Relaxed structures from a DFT study of Cd on Al's site at the Al core of the 30° Shockley partial in AlP (F-43m)

They can include metastable forms and reference structures, such as a clean host or a free molecule. Learned potentials proposed many of the starting structures, and made any amorphous part.

The defect in the perfect supercell (Al287CdP288, charge +1), relaxed in r2SCAN:
576
Lattice="20.1282 -18.9771 0 20.1282 18.9771 0 0 0 15.4947" pbc="T T T"
P 20.13 -16.604 0.001
Al 22.366 -15.817 0.001
P 15.656 -13.438 0.001
P 22.36 -13.446 0.001
Al 24.596 -12.659 0.001
Al 17.894 -12.65 0.001
P 11.183 -10.279 0
P 17.89 -10.278 0.001
P 24.59 -10.288 0.003
Al 13.419 -9.489 0.001
Al 20.128 -9.489 0.001
Al 26.825 -9.499 0.002
P 13.42 -7.117 -0.001
P 20.126 -7.118 0.001
P 26.81 -7.126 0.014
Al 8.947 -6.328 -0.001
Al 15.656 -6.326 0
Al 22.362 -6.327 0.001
Al 29.052 -6.343 0.007
P 8.948 -3.956 -0.001
P 15.657 -3.954 -0.001
P 22.367 -3.956 0.001
P 29.083 -3.964 0
P 35.792 -3.942 0.002
Al 4.475 -3.165 -0.001
Al 11.183 -3.166 -0.001
Al 17.894 -3.164 0
Al 24.604 -3.167 0
Al 31.314 -3.148 0.013
P 4.474 -0.794 0
P 11.184 -0.793 -0.001
P 17.894 -0.792 -0.001
P 24.604 -0.794 0.001
P 31.312 -0.768 0.011
P 38.028 -0.784 0.001
Al 0.008 0.002 0.001
Al 6.71 -0.006 0
Al 13.419 -0.002 -0.001
Al 20.13 -0.001 -0.001
Al 26.84 -0.004 0
Al 33.554 0.008 0.003
P 6.708 2.366 0
P 13.419 2.371 -0.002
P 20.129 2.371 -0.001
P 26.839 2.369 0.001
P 33.55 2.381 0.002
Al 8.944 3.154 0.001
Al 22.365 3.161 -0.001
Al 29.073 3.162 0.001
Al 35.789 3.168 0.001
P 8.941 5.526 0
P 22.364 5.534 -0.001
P 29.074 5.535 0
Al 11.175 6.32 -0.001
Al 24.601 6.324 -0.001
Al 31.311 6.325 0.001
P 24.601 8.696 -0.001
Al 13.409 9.481 0.007
Al 26.837 9.487 -0.001
P 26.84 11.859 -0.001
Al 15.669 12.662 0.012
P 22.367 15.022 -0.001
Al 17.901 15.821 0
P 13.48 11.827 0.139
Al 19.013 -15.814 1.937
P 19.008 -13.443 1.938
P 25.717 -13.447 1.937
Al 21.245 -12.654 1.938
Al 14.538 -12.649 1.938
P 14.537 -10.278 1.937
P 21.241 -10.283 1.939
P 27.951 -10.285 1.938
Al 10.064 -9.49 1.937
Al 16.774 -9.488 1.938
Al 23.477 -9.494 1.94
P 10.066 -7.118 1.936
P 16.773 -7.116 1.937
P 23.47 -7.121 1.942
P 30.189 -7.119 1.943
Al 12.302 -6.327 1.937
Al 19.009 -6.326 1.937
Al 25.704 -6.329 1.947
P 5.593 -3.956 1.936
P 12.302 -3.954 1.936
P 19.012 -3.955 1.937
P 25.721 -3.957 1.938
P 32.432 -3.951 1.946
Al 7.829 -3.166 1.936
Al 14.538 -3.164 1.936
Al 21.248 -3.165 1.937
Al 27.96 -3.17 1.934
Al 34.669 -3.159 1.938
P 1.123 -0.79 1.938
P 7.829 -0.795 1.936
P 14.538 -0.791 1.935
P 21.248 -0.792 1.937
P 27.958 -0.795 1.938
P 34.669 -0.786 1.939
Al 3.359 -0.002 1.937
Al 10.065 -0.005 1.937
Al 16.775 -0.002 1.935
Al 23.485 -0.003 1.936
Al 30.189 0.008 1.947
Al 36.907 0.003 1.937
P 3.355 2.37 1.937
P 10.064 2.367 1.937
P 16.774 2.371 1.934
P 23.484 2.37 1.937
P 30.193 2.38 1.94
P 36.903 2.375 1.938
Al 5.591 3.158 1.937
Al 12.299 3.157 1.936
Al 19.011 3.162 1.935
Al 25.72 3.16 1.937
Al 32.431 3.166 1.94
P 12.298 5.531 1.936
P 19.009 5.535 1.934
P 25.72 5.532 1.936
P 32.429 5.538 1.938
Al 7.824 6.32 1.937
Al 14.536 6.312 1.937
Al 21.246 6.325 1.935
Al 27.955 6.325 1.937
P 14.54 8.684 1.947
P 21.246 8.697 1.934
P 27.956 8.696 1.936
Al 10.058 9.485 1.937
Al 16.772 9.491 1.934
Al 23.483 9.487 1.935
P 23.486 11.859 1.934
Al 25.722 12.649 1.935
Al 19.027 12.656 1.94
P 19.016 15.027 1.938
Al 21.253 15.816 1.936
Al 32.427 -6.327 1.976
P 16.796 11.863 1.951
P 20.129 -16.605 3.874
Al 22.366 -15.816 3.874
P 15.655 -13.441 3.874
P 22.363 -13.445 3.874
Al 17.892 -12.652 3.875
Al 24.599 -12.656 3.874
P 11.182 -10.279 3.874
P 17.89 -10.28 3.875
P 24.598 -10.284 3.875
Al 13.419 -9.488 3.874
Al 20.126 -9.49 3.876
Al 26.833 -9.493 3.874
P 13.419 -7.116 3.873
P 20.123 -7.119 3.876
P 26.832 -7.12 3.877
Al 8.948 -6.328 3.873
Al 15.655 -6.326 3.874
Al 22.358 -6.327 3.878
Al 29.068 -6.329 3.876
P 8.948 -3.956 3.873
P 15.657 -3.954 3.873
P 22.366 -3.955 3.875
P 29.075 -3.956 3.875
P 35.787 -3.95 3.875
Al 4.477 -3.164 3.873
Al 11.184 -3.166 3.873
Al 17.893 -3.164 3.873
Al 24.602 -3.165 3.874
Al 31.309 -3.16 3.878
P 4.475 -0.793 3.874
P 11.184 -0.793 3.873
P 17.894 -0.792 3.872
P 24.602 -0.793 3.875
P 31.312 -0.787 3.877
P 38.023 -0.789 3.874
Al 0.003 0.001 3.874
Al 6.711 -0.003 3.873
Al 13.42 -0.003 3.873
Al 20.13 -0.002 3.873
Al 26.838 -0.004 3.874
Al 33.549 0.003 3.875
P 6.71 2.369 3.874
P 13.419 2.37 3.873
P 20.129 2.371 3.872
P 26.838 2.369 3.875
P 33.548 2.375 3.875
Al 8.945 3.158 3.873
Al 15.656 3.155 3.872
Al 22.366 3.161 3.873
Al 29.072 3.165 3.877
Al 35.786 3.165 3.874
P 8.944 5.531 3.873
P 15.658 5.528 3.875
P 22.365 5.533 3.872
P 29.074 5.537 3.875
Al 11.179 6.321 3.873
Al 17.892 6.324 3.872
Al 24.601 6.323 3.873
Al 31.311 6.327 3.875
P 11.179 8.695 3.874
P 17.893 8.697 3.872
P 24.602 8.695 3.872
Al 13.413 9.485 3.875
Al 20.131 9.488 3.872
Al 26.838 9.487 3.873
P 13.424 11.857 3.903
P 20.14 11.86 3.876
P 26.841 11.858 3.871
Al 15.658 12.656 3.875
Al 22.375 12.652 3.873
P 22.369 15.023 3.873
Al 17.896 15.817 3.873
Al 19.012 -15.814 5.81
P 19.009 -13.443 5.811
P 25.718 -13.446 5.81
Al 14.537 -12.65 5.811
Al 21.246 -12.654 5.811
P 14.536 -10.279 5.811
P 21.244 -10.282 5.811
P 27.953 -10.283 5.811
Al 10.064 -9.489 5.81
Al 16.773 -9.488 5.811
Al 23.48 -9.492 5.811
P 10.065 -7.117 5.81
P 16.771 -7.116 5.811
P 23.479 -7.12 5.812
P 30.187 -7.118 5.812
Al 12.301 -6.327 5.81
Al 19.007 -6.326 5.811
Al 25.715 -6.329 5.812
Al 32.419 -6.321 5.811
P 5.595 -3.956 5.809
P 12.302 -3.955 5.81
P 19.011 -3.954 5.811
P 25.72 -3.956 5.812
P 32.428 -3.949 5.812
Al 7.83 -3.166 5.81
Al 14.538 -3.165 5.81
Al 21.247 -3.163 5.811
Al 27.956 -3.166 5.812
Al 34.666 -3.161 5.811
P 1.121 -0.791 5.81
P 7.83 -0.794 5.81
P 14.539 -0.792 5.81
P 21.248 -0.792 5.811
P 27.957 -0.793 5.812
P 34.667 -0.789 5.811
Al 3.357 -0.001 5.81
Al 10.065 -0.004 5.81
Al 16.776 -0.005 5.81
Al 23.484 -0.002 5.812
Al 30.192 0.001 5.812
Al 36.905 0.002 5.81
P 3.355 2.37 5.81
P 10.064 2.369 5.81
P 16.776 2.367 5.809
P 23.483 2.37 5.811
P 30.193 2.373 5.812
P 36.903 2.373 5.811
Al 5.591 3.159 5.81
Al 12.3 3.159 5.809
Al 19.012 3.16 5.809
Al 25.719 3.16 5.811
Al 32.43 3.164 5.811
P 12.299 5.532 5.81
P 19.012 5.533 5.809
P 25.719 5.532 5.811
P 32.429 5.536 5.811
Al 7.825 6.321 5.81
Al 14.535 6.319 5.809
Al 21.248 6.323 5.809
Al 27.954 6.325 5.811
P 14.539 8.691 5.809
P 21.249 8.695 5.809
P 27.956 8.697 5.81
Al 10.06 9.486 5.81
Al 16.773 9.489 5.808
Al 23.486 9.487 5.809
P 16.782 11.861 5.809
P 23.491 11.858 5.809
Al 25.726 12.65 5.81
Al 19.017 12.654 5.809
P 19.014 15.025 5.81
Al 21.251 15.815 5.81
P 20.129 -16.605 7.747
Al 22.366 -15.816 7.747
P 15.655 -13.441 7.747
P 22.363 -13.445 7.747
Al 17.892 -12.651 7.747
Al 24.599 -12.656 7.747
P 11.182 -10.279 7.747
P 17.89 -10.28 7.747
P 24.598 -10.284 7.747
Al 13.419 -9.488 7.747
Al 20.126 -9.49 7.747
Al 26.833 -9.494 7.747
P 13.419 -7.116 7.747
P 20.124 -7.118 7.747
P 26.833 -7.121 7.748
Al 8.948 -6.328 7.747
Al 15.655 -6.325 7.748
Al 22.359 -6.327 7.746
Al 29.069 -6.33 7.748
P 8.948 -3.956 7.747
P 15.657 -3.953 7.747
P 22.366 -3.955 7.748
P 35.787 -3.951 7.746
Al 4.477 -3.164 7.746
Al 11.184 -3.166 7.747
Al 17.893 -3.164 7.748
Al 24.602 -3.165 7.75
Al 31.31 -3.161 7.748
P 4.476 -0.793 7.746
P 11.184 -0.793 7.746
P 17.894 -0.792 7.748
P 24.602 -0.793 7.749
P 31.312 -0.788 7.748
P 38.023 -0.789 7.747
Al 0.003 0.001 7.747
Al 6.711 -0.003 7.746
Al 13.42 -0.004 7.747
Al 20.13 -0.001 7.748
Al 26.838 -0.004 7.75
Al 33.55 0.002 7.747
P 6.71 2.369 7.747
P 13.419 2.37 7.746
P 20.129 2.371 7.748
P 26.838 2.369 7.749
P 33.548 2.374 7.747
Al 8.945 3.159 7.746
Al 15.657 3.155 7.745
Al 22.366 3.161 7.748
Al 29.072 3.163 7.746
Al 35.786 3.165 7.747
P 8.944 5.531 7.747
P 15.658 5.526 7.742
P 22.365 5.533 7.748
P 29.074 5.536 7.748
Al 11.179 6.321 7.746
Al 17.893 6.323 7.745
Al 24.601 6.324 7.748
Al 31.311 6.326 7.747
P 11.179 8.694 7.746
P 17.894 8.696 7.744
P 24.602 8.695 7.747
Al 13.414 9.484 7.742
Al 20.131 9.488 7.744
Al 26.838 9.487 7.748
P 13.425 11.856 7.718
P 20.141 11.859 7.74
P 26.841 11.858 7.747
Al 15.659 12.655 7.743
Al 22.375 12.652 7.744
P 22.369 15.023 7.745
Al 17.896 15.816 7.746
P 29.075 -3.956 7.75
Al 32.432 -6.332 9.645
Al 19.012 -15.814 9.684
P 19.009 -13.442 9.683
P 25.717 -13.447 9.684
Al 21.245 -12.654 9.683
Al 14.538 -12.649 9.683
P 14.537 -10.278 9.684
P 21.242 -10.283 9.683
P 27.951 -10.285 9.684
Al 10.064 -9.49 9.684
Al 16.774 -9.488 9.684
Al 23.477 -9.494 9.683
P 10.066 -7.118 9.684
P 16.773 -7.116 9.684
P 23.472 -7.121 9.682
P 30.192 -7.12 9.681
Al 12.301 -6.327 9.684
Al 19.009 -6.326 9.685
Al 25.705 -6.33 9.677
P 5.593 -3.956 9.683
P 12.302 -3.954 9.684
P 19.012 -3.955 9.684
P 25.722 -3.957 9.686
P 32.434 -3.955 9.68
Al 7.829 -3.166 9.683
Al 14.538 -3.164 9.684
Al 21.248 -3.164 9.685
Al 27.96 -3.171 9.691
Al 34.669 -3.16 9.683
P 1.123 -0.79 9.682
P 7.829 -0.794 9.683
P 14.538 -0.791 9.684
P 21.248 -0.792 9.685
P 27.958 -0.796 9.687
P 34.669 -0.787 9.683
Al 3.359 -0.001 9.683
Al 10.065 -0.005 9.683
Al 16.775 -0.002 9.684
Al 23.485 -0.002 9.686
Al 30.19 0.005 9.678
Al 36.907 0.003 9.684
P 3.356 2.37 9.683
P 10.064 2.367 9.682
P 16.774 2.37 9.685
P 23.484 2.37 9.685
P 30.193 2.378 9.684
P 36.904 2.375 9.683
Al 5.591 3.158 9.683
Al 12.299 3.157 9.683
Al 19.011 3.162 9.684
Al 25.72 3.16 9.686
Al 32.431 3.166 9.682
P 12.298 5.531 9.683
P 19.009 5.534 9.684
P 25.72 5.532 9.685
P 32.429 5.538 9.684
Al 7.824 6.319 9.684
Al 14.537 6.311 9.678
Al 21.246 6.325 9.683
Al 27.955 6.324 9.685
P 14.541 8.68 9.669
P 21.246 8.697 9.684
P 27.956 8.696 9.684
Al 10.058 9.483 9.683
Al 16.772 9.49 9.681
Al 23.483 9.488 9.683
P 16.799 11.862 9.666
P 23.486 11.859 9.684
Al 25.722 12.65 9.684
Al 19.028 12.655 9.676
P 19.017 15.026 9.681
Al 21.253 15.816 9.682
P 13.48 11.824 11.489
P 20.13 -16.604 11.62
Al 22.366 -15.817 11.62
P 15.656 -13.437 11.62
P 22.361 -13.446 11.62
Al 24.596 -12.659 11.62
Al 17.894 -12.65 11.62
P 11.183 -10.279 11.621
P 17.891 -10.278 11.621
P 24.59 -10.288 11.62
Al 13.419 -9.489 11.621
Al 20.128 -9.489 11.621
Al 26.826 -9.5 11.619
P 13.419 -7.117 11.621
P 20.126 -7.118 11.621
P 26.813 -7.127 11.612
Al 8.947 -6.328 11.621
Al 15.656 -6.326 11.621
Al 22.362 -6.327 11.622
Al 29.055 -6.345 11.616
P 8.947 -3.956 11.62
P 15.657 -3.954 11.621
P 22.367 -3.956 11.622
P 29.084 -3.965 11.626
P 35.791 -3.944 11.619
Al 4.475 -3.165 11.62
Al 11.183 -3.166 11.62
Al 17.894 -3.164 11.621
Al 24.604 -3.167 11.623
Al 31.317 -3.155 11.614
P 4.474 -0.794 11.62
P 11.184 -0.793 11.62
P 17.894 -0.792 11.621
P 24.604 -0.794 11.622
P 31.313 -0.773 11.616
P 38.028 -0.785 11.619
Al 0.007 0.002 11.619
Al 6.71 -0.005 11.62
Al 13.419 -0.002 11.62
Al 20.13 -0.001 11.621
Al 26.84 -0.004 11.623
Al 33.555 0.007 11.619
P 6.708 2.366 11.62
P 13.419 2.371 11.62
P 20.129 2.371 11.621
P 26.839 2.369 11.622
P 33.55 2.381 11.62
Al 8.944 3.155 11.619
Al 15.655 3.161 11.621
Al 22.365 3.161 11.621
Al 29.073 3.161 11.622
Al 35.789 3.168 11.62
P 8.941 5.526 11.62
P 15.654 5.534 11.621
P 22.364 5.534 11.621
P 29.075 5.534 11.622
Al 11.175 6.32 11.619
Al 17.889 6.328 11.62
Al 24.601 6.324 11.621
Al 31.311 6.325 11.621
P 11.172 8.693 11.622
P 17.888 8.7 11.621
P 24.601 8.696 11.621
Al 13.411 9.48 11.602
Al 20.126 9.49 11.619
Al 26.837 9.487 11.621
P 20.131 11.862 11.62
P 26.839 11.859 11.62
Al 15.668 12.658 11.6
Al 22.368 12.651 11.621
P 22.367 15.022 11.62
Al 17.899 15.82 11.618
Al 19.021 -15.806 13.558
P 25.703 -13.462 13.558
P 19.012 -13.436 13.558
Al 14.539 -12.651 13.558
Al 21.249 -12.651 13.558
P 14.537 -10.278 13.558
P 21.244 -10.28 13.558
P 27.918 -10.321 13.558
Al 10.064 -9.49 13.558
Al 16.774 -9.489 13.558
Al 23.48 -9.492 13.558
Al 30.143 -9.526 13.556
P 30.057 -7.193 13.563
P 10.065 -7.117 13.557
P 16.773 -7.117 13.558
P 23.479 -7.12 13.559
Al 12.301 -6.327 13.558
Al 19.01 -6.327 13.558
Al 25.717 -6.331 13.559
Cd 32.415 -6.322 13.552
P 5.593 -3.956 13.557
P 12.302 -3.954 13.557
P 19.012 -3.955 13.558
P 25.724 -3.958 13.559
P 32.463 -3.792 13.566
Al 7.829 -3.166 13.557
Al 14.538 -3.164 13.558
Al 21.248 -3.165 13.558
Al 27.963 -3.171 13.56
Al 34.697 -3.112 13.557
P 1.12 -0.793 13.557
P 7.829 -0.794 13.557
P 14.538 -0.791 13.557
P 21.248 -0.793 13.558
P 27.959 -0.797 13.559
P 34.693 -0.744 13.558
Al 3.356 -0.006 13.557
Al 10.065 -0.004 13.557
Al 16.775 -0.002 13.557
Al 23.485 -0.003 13.558
Al 30.193 -0.002 13.56
Al 36.927 0.024 13.557
P 3.35 2.364 13.557
P 10.064 2.369 13.557
P 16.775 2.37 13.557
P 23.484 2.37 13.558
P 30.194 2.373 13.559
P 36.912 2.392 13.558
Al 5.585 3.148 13.557
Al 12.299 3.16 13.557
Al 19.01 3.163 13.557
Al 25.72 3.16 13.558
Al 32.431 3.163 13.558
P 12.297 5.535 13.557
P 19.009 5.535 13.557
P 25.719 5.532 13.558
P 32.43 5.537 13.558
Al 7.808 6.295 13.557
Al 14.532 6.33 13.556
Al 21.245 6.326 13.557
Al 27.955 6.325 13.558
P 14.528 8.706 13.555
P 21.245 8.698 13.556
P 27.956 8.697 13.557
Al 16.765 9.496 13.555
Al 23.482 9.488 13.557
P 16.767 11.868 13.555
P 23.486 11.859 13.557
Al 25.721 12.65 13.557
Al 19.007 12.654 13.556
P 19.012 15.025 13.557
Al 21.249 15.813 13.557
Al 15.655 3.161 15.492
P 15.654 5.535 15.491
Al 17.89 6.327 15.493
P 11.171 8.693 15.493
P 17.888 8.7 15.491
Al 20.126 9.49 15.493
P 20.13 11.862 15.492
Al 22.368 12.651 15.492
